ordered AlAs0.25Sb0.75 (No. 25)
functional: PBE0
calculated band gap: 2.13 eV

VMo3Au2 (No. 1)
functional: r2SCAN
density of states within about 0.2 eV of the Fermi level: 0.682 states/eV per atom

YCu2Si (No. 63)
functional: PET-OMAD-S (machine-learned potential)
volume: 15.8 Å³ per atom

ordered Ge0.5Si0.5O2 (No. 113), (001) biaxial strain, ε = +0.8%
functional: HSE06@PBE
calculated smallest direct gap: 4.993 eV